Simulation summary

[r²SCAN+rVV10 and r²SCAN] SrAsS3 (No. 14): Fröhlich polaron constant α of conduction electrons = 2.85, polaronic binding energy of a conduction electron = 76 meV, electron polaron mass = 3.7 m_0, valence-band Fröhlich constant = 3.25, h⁺ polaron binding energy = 88 meV, m_pol (holes) = 6.0 m_0
[r2SCAN] NaTm(SO4)2 (No. 11), 300 K: median heat-carrier speed in the most thermally conductive direction = 1.8 km/s, median relaxation time τ of the heat carriers in the direction of maximum thermal conductivity = 5.5 ps
[r2SCAN] La2OSe2 (No. 14), 600 K: frequency at which the normalised accumulated lattice thermal conductivity reaches 50% = 38 cm^-1, frequency at which the normalised accumulated lattice thermal conductivity reaches 90% = 111 cm^-1
[r²SCAN+SOC] Li2PdF6 (No. 136), negative charge carriers (e⁻): thermoelectric power at 900 K and a carrier density of 1e+18 cm⁻³ = -857 uV/K, thermoelectric power at 900 K and a carrier density of 1e+19 cm⁻³ = -658 uV/K, thermoelectric power at 900 K and a carrier density of 1e+20 cm⁻³ = -460 uV/K, thermoelectric power at 900 K and a carrier density of 1e+21 cm⁻³ = -260 uV/K
[r²SCAN+SOC] ScPS4 (P-1), electrons: thermoelectric power at 600 K and a carrier density of 1e+18 cm⁻³ = -662 uV/K, thermoelectric power at 600 K and a carrier density of 1e+19 cm⁻³ = -464 uV/K, thermoelectric power at 600 K and a carrier density of 1e+20 cm⁻³ = -268 uV/K, thermoelectric power at 600 K and a carrier density of 1e+21 cm⁻³ = -90 uV/K
[r2SCAN] YN (P63/mmc), at 300 K: cubic force at classical thermal amplitudes (% of harmonic) = 13, 4ph percentage of the scattering rate of heat-carrying modes = 4, percentage of lattice thermal conductivity from wave-like tunnelling = 0.00
[r2SCAN] lanthanum oxysulfide (La2O2S) (No. 194), 300 K: cubic force at classical thermal amplitudes (% of harmonic) = 15, 4ph percentage of the scattering rate of heat-carrying modes = 4, percentage of lattice thermal conductivity from wave-like tunnelling = 2
[r2SCAN] YBi2O4Cl (No. 123), 300 K: median heat-carrier speed in the most thermally conductive direction = 2.1 km/s, median relaxation time τ of the heat carriers in the direction of maximum thermal conductivity = 12 ps
[r²SCAN+U and HSE06] BaMnO(BO3) (No. 62): frequency ω of the strongest infrared-active mode = 1235 cm^-1, intensity of the strongest IR band = 1558 km/mol, IR intensity summed over all modes = 6109 km/mol, max. polar LO freq. = 1335 cm^-1
[r²SCAN+U] MnTiGeO6 (P42nm), at 600 K: a-axis lattice thermal conductivity of a single 100 nm grain = 6.1 W m⁻¹ K⁻¹, lattice contribution to the thermal conductivity along b within one grain of size 100 nm = 6.1 W m⁻¹ K⁻¹, lattice thermal conductivity κL of an individual 100 nm crystallite along the c axis = 7.2 W m⁻¹ K⁻¹
[r2SCAN] SrMg3(CO3)4 (No. 155): refractive index for light polarized perpendicular to the c axis = 1.675, nc = 1.513
[r2SCAN] ScGaO3 (No. 148), 300 K: lattice thermal conductivity κL = 11 W m⁻¹ K⁻¹, isotopically pure lattice thermal conductivity = 11 W m⁻¹ K⁻¹, phonon thermal conductivity for a grain size of 100 nm = 6.8 W m⁻¹ K⁻¹, lattice thermal diffusivity = 3.7 mm²/s, constant-volume heat capacity = 2.96 MJ/(m³ K), heat-capacity-weighted anharmonic linewidth (% of frequency) = 2.2
[r²SCAN+rVV10] 3R-zirconium dichloride (No. 160), 600 K: lattice thermal conductivity κL = 12 W m⁻¹ K⁻¹, isotopically pure lattice thermal conductivity = 13 W m⁻¹ K⁻¹, phonon thermal conductivity for a grain size of 100 nm = 8.5 W m⁻¹ K⁻¹, lattice thermal diffusivity = 6.4 mm²/s, constant-volume heat capacity = 1.89 MJ/(m³ K), heat-capacity-weighted anharmonic linewidth (% of frequency) = 0.93
[r2SCAN] K3CaHP2O8 (C2/m): dNN(H–O) = 1.21 Å, dNN(P–O) = 1.53 Å, dNN(Ca–O) = 2.31 Å, dNN(K–O) = 2.67 Å
[r2SCAN] ZnAlON (Pca21): square root of the a-axis mean-square displacement of Zn at 298 K = 0.076 Å, rms vibrational amplitude of Zn in the b direction at 298 K = 0.069 Å, u_rms of Zn along c at 298 K = 0.080 Å, square root of the a-axis mean-square displacement of Al at 298 K = 0.059 Å, rms vibrational amplitude of Al in the b direction at 298 K = 0.061 Å, u_rms of Al along c at 298 K = 0.061 Å
[r²SCAN+U] MgFeO3 (R-3): vibrational free energy at 50 K = 71 meV per atom, vibrational free energy at 100 K = 70 meV per atom, vibrational free energy at 200 K = 65 meV per atom, vibrational free energy at 298 K = 52 meV per atom, vibrational free energy at 600 K = -22 meV per atom, vibrational free energy at 1000 K = -175 meV per atom